In at the Cu(111)/TaN(0001) coincidence interface with N-terminated WC-type TaN, substituting on the most compressed Cu site, one solute atom per 0.66 nm², matched at 4:3 surface cells, rotated by 30°, TaN strained by -0.6% and -0.6% by r²SCAN (remark: not checked against measurements; an idealized interface, with no sites tried inside the TaN) => energy change on moving the solute from a substitutional site in bulk Cu to the segregation site 0.46 eV
Al at the Σ13 (320)[001] symmetric tilt grain boundary in fcc Cu, substituting for Cu 2.5 Å from the boundary plane, one solute atom per 0.69 nm² by r²SCAN (remark: this method missed its lab check) => energy change on moving the solute from a substitutional site in bulk Cu to the segregation site 0.02 eV
titanium segregated at the Cu(001)∥TiN(001) coincidence interface, substituting on the most compressed Cu site, one solute atom per 0.83 nm², matched at 13:9 surface cells, rotated by 33.7°, TiN strained by 1.5% and 1.5% by r²SCAN (remark: not checked against measurements; an idealized interface, with no sites tried inside the TiN) => energy change on moving the solute from a substitutional site in bulk Cu to the segregation site -0.24 eV
W at the Cu(111)/β-Si₃N₄(0001) coincidence interface, substituting on the most compressed Cu site, one solute atom per 0.50 nm², matched at 9:1 surface cells, rotated by 0°, Si3N4 strained by -0.3% and -0.3% by r²SCAN (remark: not checked against measurements; an idealized interface, with no sites tried inside the Si3N4) => energy change on moving the solute from a substitutional site in bulk Cu to the segregation site 0.08 eV